First-principles data

[PET-MAD-S 1.6 (machine-learned potential)] Hf₆Ta (space group #139): V/N = 22 Å³ per atom
[DFT-PBEsol] CoPtSi (space group #129), -2.25% [001] uniaxial strain: V/N = 12 Å³ per atom
[optPBE-vdW] C₂Hf₂Ta (space group #166): V/N = 14 Å³ per atom
[DFT-PBEsol] AuBi₄CuIn₂ (space group #156), biaxial ε∥ = -0.5%, (0001) plane: V/N = 27 Å³ per atom
[DFT-PBEsol] Ba₂S₅Zr₂ (space group #123): V/N = 25 Å³ per atom
[PET-OMat-S (machine-learned potential)] Fe5Ga (space group P4/mmm): V/N = 12 Å³ per atom
[PET-OMat-S (machine-learned potential)] Cu₂Ni₃Sn₂ (space group #8): V/N = 16 Å³ per atom
[DFT-r2SCAN] Hg₃Sb₄Sc₂ (space group #215), +1.2% [110] uniaxial strain: V/N = 32 Å³ per atom
[DFT (LDA)] CoGeIrSc (space group #216), under an applied pressure of 15 GPa: V/N = 13 Å³ per atom
[PET-OMat-S (machine-learned potential)] AgAuInNi (space group #119), under an applied pressure of 6 GPa: V/N = 16 Å³ per atom
[DFT-r2SCAN] CoIrNb₂ (space group #31), biaxial ε∥ = -4.5%, (010) plane: V/N = 15 Å³ per atom
[DFT-HSE06] As₄Rh₃V (space group #6): V/N = 15 Å³ per atom